Relaxed structures from a DFT study of these cases, among others:
- an antiparallel bilayer of GaSe-type AlSe on SnS2 in AbC AccA stacking; sites lettered from the bottom, anions in capitals, strained to a common lattice
- an antiparallel bilayer of GaSe-type AlSe on SnS2 in AbC BaaB stacking; sites lettered from the bottom, anions in capitals, strained to a common lattice
- an antiparallel bilayer of GaSe-type AlSe on SnS2 midway between AbC AccA and AbC BaaB stacking; sites lettered from the bottom, anions in capitals, strained to a common lattice
- an antiparallel bilayer of GaSe-type AlSe on SnS2 in AbC CbbC stacking; sites lettered from the bottom, anions in capitals, strained to a common lattice
- an antiparallel bilayer of GaSe-type AlSe on SnS2 sliding from AbC AccA to AbC BaaB stacking; sites lettered from the bottom, anions in capitals, strained to a common lattice
- an antiparallel bilayer of GaSe-type AlSe on SnS2 with its upper layer shifted 1/6 of the cell's long diagonal from AbC CbbC stacking; sites lettered from the bottom, anions in capitals, strained to a common lattice
- an antiparallel bilayer of GaSe-type AlSe on SnS2 with its upper layer shifted 5/12 of the cell's long diagonal from AbC CbbC stacking; sites lettered from the bottom, anions in capitals, strained to a common lattice
- an antiparallel bilayer of GaSe-type AlSe on SnS2 with its upper layer shifted 7/12 of the cell's long diagonal from AbC CbbC stacking; sites lettered from the bottom, anions in capitals, strained to a common lattice

They can include metastable forms, forms that only their symmetry keeps from distorting, and reference structures, such as a clean host or a free molecule. Many lattices were held, and may come from another functional.

A free-standing sheet (2 S and 1 Sn atoms), relaxed in r2SCAN+rVV10:
3
Lattice="3.2031 -1.8493 0 3.2031 1.8493 0 0 0 17" pbc="T T F"
S 0 0 7.048
Sn 2.135 0 8.5
S 4.271 0 9.952

A free-standing sheet (2 Al and 2 Se atoms), relaxed in r2SCAN+rVV10:
4
Lattice="3.2031 -1.8493 0 3.2031 1.8493 0 0 0 19" pbc="T T F"
Se 0 0 7.045
Al 2.135 0 8.211
Al 2.135 0 10.789
Se 0 0 11.955

A free-standing sheet (2 Al, 2 S, 2 Se and 1 Sn atoms), relaxed in r2SCAN+rVV10:
7
Lattice="3.2031 -1.8493 0 3.2031 1.8493 0 0 0 26" pbc="T T F"
S 0 0 7.144
Sn 2.135 0 8.596
S 4.271 0 10.051
Se 4.271 0 13.914
Al 2.135 0 15.081
Al 2.135 0 17.659
Se 4.271 0 18.825

A free-standing sheet (2 Al, 2 S, 2 Se and 1 Sn atoms), relaxed in r2SCAN+rVV10 with the layers' lateral shift held:
7
Lattice="3.2031 -1.8493 0 3.2031 1.8493 0 0 0 26" pbc="T T F"
S 0.006 0 7.295
Sn 2.138 0 8.747
S 4.262 0 10.202
Se 5.354 0 13.781
Al 3.215 0 14.947
Al 3.19 0 17.525
Se 5.325 0 18.691

A free-standing sheet (2 Al, 2 S, 2 Se and 1 Sn atoms), relaxed in r2SCAN+rVV10:
7
Lattice="3.2031 -1.8493 0 3.2031 1.8493 0 0 0 26" pbc="T T F"
S 0 0 7.47
Sn 2.135 0 8.922
S 4.271 0 10.375
Se 0 0 13.584
Al 4.271 0 14.75
Al 4.271 0 17.329
Se 0 0 18.495

A free-standing sheet (2 Al, 2 S, 2 Se and 1 Sn atoms), relaxed in r2SCAN+rVV10 with the layers' lateral shift held:
7
Lattice="3.2031 -1.8493 0 3.2031 1.8493 0 0 0 26" pbc="T T F"
S 6.402 0 7.442
Sn 2.133 0 8.894
S 4.277 0 10.348
Se 0.527 0 13.623
Al 4.799 0 14.789
Al 4.811 0 17.367
Se 0.541 0 18.533

A free-standing sheet (2 Al, 2 S, 2 Se and 1 Sn atoms), relaxed in r2SCAN+rVV10 with the layers' lateral shift held:
7
Lattice="3.2031 -1.8493 0 3.2031 1.8493 0 0 0 26" pbc="T T F"
S 6.403 0 7.414
Sn 2.134 0 8.866
S 4.275 0 10.32
Se 1.066 0 13.649
Al 5.336 0 14.815
Al 5.341 0 17.394
Se 1.07 0 18.56

A free-standing sheet (2 Al, 2 S, 2 Se and 1 Sn atoms), relaxed in r2SCAN+rVV10 with the layers' lateral shift held:
7
Lattice="3.2031 -1.8493 0 3.2031 1.8493 0 0 0 26" pbc="T T F"
S 0 0 7.431
Sn 2.135 0 8.883
S 4.271 0 10.336
Se 1.606 0 13.632
Al 5.875 0 14.797
Al 5.869 0 17.375
Se 1.598 0 18.542

A free-standing sheet (2 Al, 2 S, 2 Se and 1 Sn atoms), relaxed in r2SCAN+rVV10:
7
Lattice="3.2031 -1.8493 0 3.2031 1.8493 0 0 0 26" pbc="T T F"
S 0 0 7.459
Sn 2.135 0 8.911
S 4.271 0 10.364
Se 2.135 0 13.593
Al 0 0 14.758
Al 0 0 17.337
Se 2.135 0 18.503

A free-standing sheet (2 Al, 2 S, 2 Se and 1 Sn atoms), relaxed in r2SCAN+rVV10 with the layers' lateral shift held:
7
Lattice="3.2031 -1.8493 0 3.2031 1.8493 0 0 0 26" pbc="T T F"
S 6.403 0 7.283
Sn 2.133 0 8.736
S 4.277 0 10.19
Se 3.19 0 13.79
Al 1.058 0 14.956
Al 1.079 0 17.534
Se 3.215 0 18.7

A free-standing sheet (2 S and 1 Sn atoms), relaxed in rev-vdW-DF2:
3
Lattice="3.2184 -1.8581 0 3.2184 1.8581 0 0 0 17" pbc="T T F"
S 0 0 7.027
Sn 2.146 0 8.5
S 4.291 0 9.973

A free-standing sheet (2 Al and 2 Se atoms), relaxed in rev-vdW-DF2:
4
Lattice="3.2184 -1.8581 0 3.2184 1.8581 0 0 0 19" pbc="T T F"
Se 0 0 7.022
Al 2.146 0 8.21
Al 2.146 0 10.79
Se 0 0 11.978

A free-standing sheet (2 Al, 2 S, 2 Se and 1 Sn atoms), relaxed in rev-vdW-DF2:
7
Lattice="3.2184 -1.8581 0 3.2184 1.8581 0 0 0 26" pbc="T T F"
S 0 0 7.165
Sn 2.146 0 8.638
S 4.291 0 10.114
Se 4.291 0 13.862
Al 2.146 0 15.051
Al 2.146 0 17.631
Se 4.291 0 18.82

A free-standing sheet (2 Al, 2 S, 2 Se and 1 Sn atoms), relaxed in rev-vdW-DF2 with the layers' lateral shift held:
7
Lattice="3.2184 -1.8581 0 3.2184 1.8581 0 0 0 26" pbc="T T F"
S 0.007 0 7.306
Sn 2.149 0 8.779
S 4.28 0 10.255
Se 5.381 0 13.736
Al 3.232 0 14.925
Al 3.203 0 17.506
Se 5.348 0 18.694

A free-standing sheet (2 Al, 2 S, 2 Se and 1 Sn atoms), relaxed in rev-vdW-DF2:
7
Lattice="3.2184 -1.8581 0 3.2184 1.8581 0 0 0 26" pbc="T T F"
S 0 0 7.493
Sn 2.146 0 8.966
S 4.291 0 10.441
Se 0 0 13.528
Al 4.291 0 14.718
Al 4.291 0 17.299
Se 0 0 18.488

A free-standing sheet (2 Al, 2 S, 2 Se and 1 Sn atoms), relaxed in rev-vdW-DF2 with the layers' lateral shift held:
7
Lattice="3.2184 -1.8581 0 3.2184 1.8581 0 0 0 26" pbc="T T F"
S 6.431 0 7.461
Sn 2.142 0 8.934
S 4.3 0 10.41
Se 0.527 0 13.57
Al 4.82 0 14.76
Al 4.836 0 17.34
Se 0.545 0 18.529

A free-standing sheet (2 Al, 2 S, 2 Se and 1 Sn atoms), relaxed in rev-vdW-DF2 with the layers' lateral shift held:
7
Lattice="3.2184 -1.8581 0 3.2184 1.8581 0 0 0 26" pbc="T T F"
S 6.433 0 7.431
Sn 2.144 0 8.903
S 4.297 0 10.379
Se 1.07 0 13.599
Al 5.361 0 14.788
Al 5.367 0 17.369
Se 1.076 0 18.558

A free-standing sheet (2 Al, 2 S, 2 Se and 1 Sn atoms), relaxed in rev-vdW-DF2 with the layers' lateral shift held:
7
Lattice="3.2184 -1.8581 0 3.2184 1.8581 0 0 0 26" pbc="T T F"
S 6.436 0 7.447
Sn 2.146 0 8.919
S 4.292 0 10.395
Se 1.615 0 13.581
Al 5.903 0 14.77
Al 5.896 0 17.351
Se 1.605 0 18.54

A free-standing sheet (2 Al, 2 S, 2 Se and 1 Sn atoms), relaxed in rev-vdW-DF2:
7
Lattice="3.2184 -1.8581 0 3.2184 1.8581 0 0 0 26" pbc="T T F"
S 0 0 7.478
Sn 2.146 0 8.949
S 4.291 0 10.425
Se 2.146 0 13.542
Al 0 0 14.73
Al 0 0 17.311
Se 2.146 0 18.5

A free-standing sheet (2 Al, 2 S, 2 Se and 1 Sn atoms), relaxed in rev-vdW-DF2 with the layers' lateral shift held:
7
Lattice="3.2184 -1.8581 0 3.2184 1.8581 0 0 0 26" pbc="T T F"
S 6.433 0 7.296
Sn 2.143 0 8.769
S 4.298 0 10.246
Se 3.203 0 13.743
Al 1.061 0 14.932
Al 1.086 0 17.513
Se 3.232 0 18.702

A free-standing sheet (2 S and 1 Sn atoms), relaxed in optB86b-vdW:
3
Lattice="3.2131 -1.8551 0 3.2131 1.8551 0 0 0 17" pbc="T T F"
S 0 0 7.027
Sn 2.142 0 8.5
S 4.284 0 9.973

A free-standing sheet (2 Al and 2 Se atoms), relaxed in optB86b-vdW:
4
Lattice="3.2131 -1.8551 0 3.2131 1.8551 0 0 0 19" pbc="T T F"
Se 0 0 7.018
Al 2.142 0 8.211
Al 2.142 0 10.789
Se 0 0 11.982

A free-standing sheet (2 Al, 2 S, 2 Se and 1 Sn atoms), relaxed in optB86b-vdW:
7
Lattice="3.2131 -1.8551 0 3.2131 1.8551 0 0 0 26" pbc="T T F"
S 0 0 7.162
Sn 2.142 0 8.635
S 4.284 0 10.112
Se 4.284 0 13.858
Al 2.142 0 15.051
Al 2.142 0 17.631
Se 4.284 0 18.823

A free-standing sheet (2 Al, 2 S, 2 Se and 1 Sn atoms), relaxed in optB86b-vdW with the layers' lateral shift held:
7
Lattice="3.2131 -1.8551 0 3.2131 1.8551 0 0 0 26" pbc="T T F"
S 0.007 0 7.302
Sn 2.146 0 8.775
S 4.273 0 10.252
Se 5.373 0 13.733
Al 3.227 0 14.926
Al 3.197 0 17.506
Se 5.339 0 18.698

A free-standing sheet (2 Al, 2 S, 2 Se and 1 Sn atoms), relaxed in optB86b-vdW:
7
Lattice="3.2131 -1.8551 0 3.2131 1.8551 0 0 0 26" pbc="T T F"
S 0 0 7.484
Sn 2.142 0 8.957
S 4.284 0 10.433
Se 0 0 13.53
Al 4.284 0 14.722
Al 4.284 0 17.303
Se 0 0 18.496

A free-standing sheet (2 Al, 2 S, 2 Se and 1 Sn atoms), relaxed in optB86b-vdW with the layers' lateral shift held:
7
Lattice="3.2131 -1.8551 0 3.2131 1.8551 0 0 0 26" pbc="T T F"
S 6.42 0 7.454
Sn 2.139 0 8.927
S 4.293 0 10.403
Se 0.526 0 13.57
Al 4.812 0 14.763
Al 4.828 0 17.343
Se 0.544 0 18.536

A free-standing sheet (2 Al, 2 S, 2 Se and 1 Sn atoms), relaxed in optB86b-vdW with the layers' lateral shift held:
7
Lattice="3.2131 -1.8551 0 3.2131 1.8551 0 0 0 26" pbc="T T F"
S 6.422 0 7.423
Sn 2.14 0 8.896
S 4.29 0 10.372
Se 1.068 0 13.6
Al 5.352 0 14.792
Al 5.358 0 17.372
Se 1.074 0 18.565

A free-standing sheet (2 Al, 2 S, 2 Se and 1 Sn atoms), relaxed in optB86b-vdW with the layers' lateral shift held:
7
Lattice="3.2131 -1.8551 0 3.2131 1.8551 0 0 0 26" pbc="T T F"
S -0.001 0 7.44
Sn 2.142 0 8.912
S 4.285 0 10.388
Se 1.612 0 13.582
Al 5.894 0 14.774
Al 5.887 0 17.354
Se 1.602 0 18.547

A free-standing sheet (2 Al, 2 S, 2 Se and 1 Sn atoms), relaxed in optB86b-vdW:
7
Lattice="3.2131 -1.8551 0 3.2131 1.8551 0 0 0 26" pbc="T T F"
S 0 0 7.464
Sn 2.142 0 8.936
S 4.284 0 10.412
Se 2.142 0 13.546
Al 0 0 14.738
Al 0 0 17.318
Se 2.142 0 18.511

A free-standing sheet (2 Al, 2 S, 2 Se and 1 Sn atoms), relaxed in optB86b-vdW with the layers' lateral shift held:
7
Lattice="3.2131 -1.8551 0 3.2131 1.8551 0 0 0 26" pbc="T T F"
S 6.422 0 7.293
Sn 2.14 0 8.766
S 4.291 0 10.243
Se 3.197 0 13.74
Al 1.059 0 14.933
Al 1.085 0 17.513
Se 3.228 0 18.705

A free-standing sheet (2 Al and 2 Se atoms), relaxed in LDA:
4
Lattice="3.1675 -1.8287 0 3.1675 1.8287 0 0 0 19" pbc="T T F"
Se 0 0 7.034
Al 2.112 0 8.219
Al 2.112 0 10.781
Se 0 0 11.966

A free-standing sheet (2 Al, 2 S, 2 Se and 1 Sn atoms), relaxed in LDA:
7
Lattice="3.1675 -1.8287 0 3.1675 1.8287 0 0 0 26" pbc="T T F"
S 0 0 7.215
Sn 2.112 0 8.672
S 4.223 0 10.132
Se 4.223 0 13.841
Al 2.112 0 15.028
Al 2.112 0 17.59
Se 4.223 0 18.775

A free-standing sheet (2 Al, 2 S, 2 Se and 1 Sn atoms), relaxed in LDA with the layers' lateral shift held:
7
Lattice="3.1675 -1.8287 0 3.1675 1.8287 0 0 0 26" pbc="T T F"
S 0.006 0 7.372
Sn 2.115 0 8.829
S 4.215 0 10.289
Se 5.293 0 13.704
Al 3.178 0 14.89
Al 3.155 0 17.453
Se 5.267 0 18.638

A free-standing sheet (2 Al, 2 S, 2 Se and 1 Sn atoms), relaxed in LDA:
7
Lattice="3.1675 -1.8287 0 3.1675 1.8287 0 0 0 26" pbc="T T F"
S 0 0 7.59
Sn 2.112 0 9.046
S 4.223 0 10.507
Se 0 0 13.475
Al 4.223 0 14.662
Al 4.223 0 17.226
Se 0 0 18.411

A free-standing sheet (2 Al, 2 S, 2 Se and 1 Sn atoms), relaxed in LDA with the layers' lateral shift held:
7
Lattice="3.1675 -1.8287 0 3.1675 1.8287 0 0 0 26" pbc="T T F"
S 6.329 0 7.556
Sn 2.109 0 9.012
S 4.232 0 10.474
Se 0.518 0 13.518
Al 4.742 0 14.705
Al 4.761 0 17.268
Se 0.538 0 18.453

A free-standing sheet (2 Al, 2 S, 2 Se and 1 Sn atoms), relaxed in LDA with the layers' lateral shift held:
7
Lattice="3.1675 -1.8287 0 3.1675 1.8287 0 0 0 26" pbc="T T F"
S 6.33 0 7.516
Sn 2.11 0 8.972
S 4.23 0 10.433
Se 1.052 0 13.554
Al 5.274 0 14.741
Al 5.284 0 17.304
Se 1.06 0 18.489

A free-standing sheet (2 Al, 2 S, 2 Se and 1 Sn atoms), relaxed in LDA with the layers' lateral shift held:
7
Lattice="3.1675 -1.8287 0 3.1675 1.8287 0 0 0 26" pbc="T T F"
S 6.333 0 7.537
Sn 2.111 0 8.992
S 4.225 0 10.453
Se 1.588 0 13.533
Al 5.809 0 14.719
Al 5.804 0 17.283
Se 1.58 0 18.468

A free-standing sheet (2 Al, 2 S, 2 Se and 1 Sn atoms), relaxed in LDA:
7
Lattice="3.1675 -1.8287 0 3.1675 1.8287 0 0 0 26" pbc="T T F"
S 0 0 7.571
Sn 2.112 0 9.026
S 4.223 0 10.486
Se 2.112 0 13.491
Al 0 0 14.677
Al 0 0 17.241
Se 2.112 0 18.426

A free-standing sheet (2 Al, 2 S, 2 Se and 1 Sn atoms), relaxed in LDA with the layers' lateral shift held:
7
Lattice="3.1675 -1.8287 0 3.1675 1.8287 0 0 0 26" pbc="T T F"
S 6.332 0 7.359
Sn 2.11 0 8.815
S 4.228 0 10.276
Se 3.156 0 13.714
Al 1.047 0 14.9
Al 1.065 0 17.463
Se 3.177 0 18.648

A free-standing sheet (2 Al, 2 S, 2 Se and 1 Sn atoms), relaxed in r2SCAN+rVV10 with the layers' lateral shift held:
7
Lattice="3.2031 -1.8493 0 3.2031 1.8493 0 0 0 26" pbc="T T F"
S 3.201 1.844 7.366
Sn 2.134 -0.003 8.819
S 4.274 0.008 10.273
Se 1.066 0.446 13.708
Al 5.337 0.45 14.874
Al 5.34 0.476 17.452
Se 1.069 0.477 18.618
